Calculated properties

* HInSe2 (space group No. 160): DFT-PBEsol mean electron effective mass 0.12 m_e
* pyrophanite (TiMnO3): PBEsol+DMFT (remark: not the ground state) largest lasting moment of a d shell in the paramagnet 4.807 μB, largest instantaneous moment of a d shell 4.827 μB